Calculated properties

Crystal; System; Functional; Remark; Segregation energy from the same sort of site in bulk RuAl (negative if bound) at the most stable site [eV]
interstitial oxygen impurity at the [11̄0]-axis Σ9 (221) symmetric tilt boundary in RuAl (CsCl prototype); segregant areal density 1.25 nm^-2; RPBE; not checked against measurements; -1.28